H4ISb (P4/nmm) | r²SCAN+D3(BJ) | formation energy: 0.10 eV per atom